Simulation summary

amorphous oxide with a metal composition of In:Ga:Zn = 1:1:4, O atom (of a hydroxyl; neighbours Zn at 2.16 Å (which has 5 O), In at 2.20 Å (6 O), In at 2.26 Å (6 O); H at 0.977 Å; 0.98 Å from the defect) at interstitial H (charge +1; as a hydroxyl; nearest metals Zn at 2.5 Å, Zn at 2.5 Å, In at 2.6 Å, Zn at 2.7 Å and In at 2.7 Å) | LAK on r²SCAN geometries (remark: such values missed their lab check; a learned potential made the glass; includes a lasting rearrangement of the glass) | ¹⁷O quadrupolar coupling constant C_Q -5.98 MHz | EFG asymmetry parameter η 0.48
gas-phase electron-impact dissociative ionization Sr(allyl) + e⁻ → Sr⁺ + allyl + 2e⁻ | r²SCAN-D4//ωB97X-D3(BJ) (remark: not checked against measurements) | minimum energy thermochemically required for the reaction at 0 K 7.21 eV
wurtzite AlN with Zn on 16.7% of the cation sites and Zr on 16.7% of the cation sites, stress-free, one quasi-random Al32Zn8Zr8N48 cell, single domain | DFT (r2SCAN) (remark: the same calculation in r2SCAN+rVV10 missed its lab check) | d33 piezoelectric coefficient 11.7 pm/V | d31 piezoelectric coefficient -4.5 pm/V | d15 piezoelectric coefficient -3.3 pm/V | piezoelectric strain coefficient d33,f of a laterally clamped film, along c 7.55 pm/V
thermal atomic layer deposition of TiAl on Al-terminated γ-TiAl(110) using Ti(N(CH₃)₂)4 followed by Al(CH₃)₃ and then H₂, doses: 10 Pa for 2 s then 100 Pa for 10 s then 100 Pa for 10 s, with 5 s purges | a mean-field microkinetic model on RPBE//rev-vdW-DF2 (worse than guessing on published processes) (remark: this model missed its lab check; the model has no sink for the precursor's carbon, so any that stays limits growth; saturation is unsure, as dense layers rebuild the surface; no growth of TiAl, with solid C favoured; that may be false, as this functional puts deposition too far uphill; the co-reactant alone keeps depositing its own metal; not yet steady) | net number of Al atoms deposited per unit area per cycle at 300 °C 0.32 atoms/nm² | net number of Ti atoms deposited per unit area per cycle at 300 °C 0.00 atoms/nm²